DFT results

DFT-LDA predicts that a sheet of 3R-MoS2 (space group R3m) (4 layers) has a cleavage energy of 0.2 J/m2.
DFT-LDA predicts that an isolated sheet of SnCuO₂ (space group P4mm) (layer number N = 1) (remark: doubtful: it includes the strain energy of another functional's geometry) has a cleavage energy of 0.4 J/m2.